Calculated properties

Formula	Space group	Method	Remark	ΔH_mix relative to HgO (Pnma) and CdO (Pnma) [meV per atom]
CdHgO2	Pmmn	rVV10	doubtful: the cell and its end members may not have kept one structure	64.07